| Compound | Symmetry | Theory | Bulk modulus B [GPa] |
|---|---|---|---|
| SnPtS3Te | P3m1 | rVV10 | 44 |